DFT results

| crystal | case | theory | remark | isotope shift of the harmonic wavenumber (D in place of the defect's H) [cm-1] | harmonic H/D wavenumber ratio (D in place of the defect's H) |
|---|---|---|---|---|---|
| m-HfO2 | H at an interstitial site adjacent to Ba at the Hf position, charge -3, C1 symmetry, local vibrational mode: the highest of 3 | r2SCAN meta-GGA | may depend on the cell's size and k-points | -374.6 | 1.390 |